First-principles data

Q: What does r2SCAN meta-GGA give for Ni2B [I4/mcm]?
A: The field gradient Vzz (Ni) is 3.65 ×10²¹ V/m², the field gradient's asymmetry (Ni) is 0.20, the quadrupole coupling size (Ni) is 14.3 MHz, the highest NQR line (Ni) is 7.20 MHz, the field gradient Vzz (B) is 0.80 ×10²¹ V/m² and the field gradient's asymmetry (B) is 0.00.